Calculated properties

| compound | space group | system | method | chlorine Bader net charge at a total defect charge of +1 [e] | chlorine Bader net charge at a total defect charge of -1 [e] |
|---|---|---|---|---|---|
| Ge4SeS3 | P-1 | interstitial Cl, an ordered alloy | r²SCAN+rVV10 | -0.58 | -0.61 |